With LDA, we obtain for In2SbBi (R3m) an average volume per atom of 34.7 Å3/atom.
Calculations on BiTaTe4 (Pmn21) (-1.6% biaxial strain in the (001) plane) with PBE+D3(BJ) yield a unit cell dimension a of 3.792 angstrom, a cell length b of 7.346 angstrom, a length of lattice vector c of 12.88 angstrom, a mass density of 8.334 g/cm^3, a mean nearest-neighbor separation of 2.817 angstrom and a shortest Te nearest-neighbour distance of 2.710 angstrom.
Calculations on ordered In0.75Ga0.25S (I422) (under 0.5 GPa) with r²SCAN yield a unit cell dimension a of 7.676 angstrom, a length of lattice vector c of 6.558 angstrom, a mass density of 4.662 g/cm^3 and a mean nearest-neighbor separation of 2.687 angstrom.
In experiments on BaTiO3 (P4mm), the band gap is 3.3 eV (n-type). With GGA-PBE, we obtain for 6H-BaTiO3 a theoretical band gap of 1.83 eV.
Calculations on C14 TiCr2 (P63/mmc) with rVV10 (remark: doubtful: it includes the strain energy of another functional's geometry) yield a formation energy from the elements of -0.07 eV per atom.
Calculations on NaGeVO5 (C2/c) with PBE+U yield a largest atomic spin magnetic moment of 0.000 μ_B.
Calculations on ordered Cd0.2Hg0.2Zn0.6S (R3m) ((0001) biaxial strain, ε = -1.6%) with WC yield a direction-averaged hole mass m_h (harmonic mean) of 0.357 m₀, a strain energy of 3.954 meV atom⁻¹ and a half-trace of the in-plane stress tensor (compression negative) of -1.797 GPa.
Calculations on ordered AlAs0.5Sb0.5 (Pmm2) with GGA-PBEsol yield an electron effective mass of 0.16 m₀.
Calculations on Y2FeSi2 (C2/m) with GGA-PBE yield an average volume per atom of 18.9 Å3/atom.
Calculations on SmNi2Si3 (P6/mmm) with GGA-PBEsol yield a theoretical band gap of 0.00 eV.
Calculations on Pb2ZnN2 (I4/mmm) (at 5 GPa) with LDA yield an average volume per atom of 16.2 Å3/atom.
Calculations on LiCaInF6 (P-31c) with LDA (remark: doubtful: it includes the strain energy of another functional's geometry) yield a formation energy from the elements of -3.25 eV per atom.
In the lab, SiC (cubic, F-43m) shows a smallest direct gap of 6.0 eV (300 K). With GFN1-xTB (tight binding), we obtain for 6H-SiC (initial space group P63mc) a theoretical smallest direct gap of 2.961 eV.
With PET-MAD-S 1.6 (machine-learned potential), we obtain for B5AlN6 (R3) (-1% uniaxial strain along [0001]) a strain energy of 1.413 meV atom⁻¹ and an axial stress under uniaxial loading (tensile positive) of -6.860 GPa.
Calculations on CrZn3As2Cl2 (Cmm2) (+6.75% [010]/[001] shear strain) with MACE-MPA-0 (machine-learned potential) yield a strain energy of 7.726 meV atom⁻¹ and a shear stress of 1.720 GPa.
Calculations on Na2TaNbO6 (R3) with GGA-PBE (remark: doubtful) yield a direction-averaged hole mass m_h (harmonic mean) of 3.382 m₀.